First-principles data

4H-GaSe, nanosheet, 1 layer; DFT-LDA; electron affinity 3.95 eV [observed: GaSe (phase not stated): electron affinity = 3.35 eV]
NbWS₄ in Cm, nanosheet, 1 layer; PBE+D3(BJ); electron work function 5.84 eV
GaAlO₃ in R32, point defect F_O (site 2 of 2), 16.7% F; DFT (PBE); lattice parameter a 5.066 Å; cell parameter along the c axis 13.73 Å; average bond length at the dopant site (4 nearest neighbors) 2.310 Å; volume change per atom 9.991 %
Si3C2Ge in C2221, (110) surface, 13.7 Å film; HSE06@PBE; calculated electronic band gap 1.17 eV
6R-PbI2 in R-3m; r2SCAN+rVV10; calculated electronic band gap 2.61 eV [observed: PbI2 (P-3m1): band gap = 2.32 eV (298 K, direct)]
SiGe₃O₈ in P3m1; PBEsol0; calculated electronic band gap 6.18 eV
CaPbF₄ in P2₁/m; DFT (PBEsol); orientationally averaged effective hole mass (harmonic average) 2.678 m0
Sn5S2Se3 in R-3m, (11-20) surface, 6.3 Å film; DFT (PBE); ionisation energy 4.49 eV
SnPtS₄ in P2/m, nanosheet, 1 layer; HSE06@PBE; calculated minimum direct energy gap 2.578 eV
A15 V₃Si; r2SCAN meta-GGA (remark: doubtful: the average over energy may be far from the value at the Fermi level itself, and can even change the other way); density of electronic states g(E) within roughly 0.4 eV on either side of the Fermi level 1.090 states/eV per atom
Al₄As₃Sb in Cm, (010) surface, 6.2 Å film; DFT (PBE); surface energy σ 0.67 J/m²
Hf₂ZrSe₄Te₂ in P3m1, point defect P_Se (site 4 of 4), 1 in 16; rev-vdW-DF2; energy of substitution 1.61 eV